Computed values

1. Sn3Ge4C [P3m1], under 1.5 GPa: PBEsol calculated band-gap energy 0.00 eV
2. La3Y3MgIn2Al3 [Imm2]: optB88-vdW average DOS within approximately ±0.4 eV of the Fermi level 0.640 states/eV per atom
3. ScZrRuIr [F-43m]: r2SCAN+rVV10 E_form -0.93 eV/atom
4. pyrite-type SiN2, +2% strain along the [111] axis, no transverse cell relaxation: PBEsol static dielectric constant κ 11.5
5. Au-Cu-Zn-Al compound AuCuZnAl [P4mm]: PET-OMat-S (machine-learned potential) lowest Γ-point phonon frequency excluding acoustic modes (imaginary reported as negative) 77.97 cm-1
6. Nb-W compound NbW3 [P4/mmm]: PBEsol Debye temperature (elastic) 367.0 K
7. M-type lutetium tantalate [C2/c]: r2SCAN crystallographic density D_x 9.821 g/cm3, ⟨d_NN⟩ 1.953 Å, cell length a 6.918 Å, unit cell dimension b 10.83 Å, unit-cell parameter c 5.025 Å, lattice angle β of the conventional cell 131.0 degrees [expt.: LuTaO4 (phase not stated): density = 9.75 g/cm³]
8. LiSc2NbO6 [R3], +3% biaxial strain in the (0001) plane: MACE-MPA-0 (machine-learned potential) volume per atom 12.5 Å^3/atom
9. cubic sodium antimonide, [001] axis strained uniaxially by +0.5%: vdW-DF-cx E(ε) − E(0) 0.029 meV atom⁻¹, σ (uniaxial, tension positive) 0.068 GPa
10. zirconium tin hydride Zr3SnH [Pm-3m]: optB88-vdW volume per atom 18.3 Å^3/atom
11. Pd-Au-Ni-Sn compound PdAuNiSn2 [P3m1]: SCAN average DOS within approximately ±0.2 eV of the Fermi level 0.379 states/eV per atom
12. SiGe9 [I-4m2], +1.6% strain along the [110] axis, no transverse cell relaxation: Tersoff (force field) E(ε) − E(0) 2.442 meV atom⁻¹, σ (uniaxial, tension positive) 2.171 GPa
13. lead magnesium sulfide Pb2MgS3 [P-3m1]: PET-OMat-S (machine-learned potential) bulk modulus K 57 GPa
14. PdCu2Al3 [P4/mmm]: PBEsol c-axis resistivity–mean free path product 16.20 10⁻¹⁶ Ω m²
15. Ge3Si7 [Imm2]: HSE06 calculated minimum direct band gap 0.945 eV, directional harmonic mean hole mass ⟨1/m_h*⟩⁻¹ 0.194 m0
16. SrCaCdAsSb [Cmc2_1], [100] axis strained uniaxially by -2%: r2SCAN lowest Γ-point phonon frequency excluding acoustic modes (imaginary reported as negative) 52.05 cm-1